{"formula": "underdense amorphous InGaZnO4 of density 5.24 g/cm³", "case": "O atom (bonded to 1 In, 1 Ga and 2 Zn; 2.93 Å from the defect) at interstitial H (charge +1; as a hydroxyl; nearest metals Zn at 2.4 Å, In at 2.6 Å, In at 2.9 Å, In at 3.1 Å and Ga at 3.2 Å)", "xc": "LAK on r2SCAN geometries", "remark": "such values missed their lab check; a learned potential made the glass; the sign means little, as η is near 1", "nuclear quadrupole coupling constant C_Q of ¹⁷O [MHz]": 2.11}